First-principles data

With TPSS, we obtain for AuAgAl (R3m) a density of states N(E) averaged over approximately EF ± 0.2 eV of 0.249 states/eV per atom and a ⟨vF⟩ of 10.58 10⁵ m/s.